According to r2SCAN, the tetragonal TaW₄Mo₅ (1 0 1) surface in P4/mmm (9.3 Å film) has a mean nearest-neighbor separation of 2.624 angstrom, a z_max − z_min of the slab's atomic positions of 8.382 angstrom and a shortest nearest-neighbor distance of 2.548 angstrom.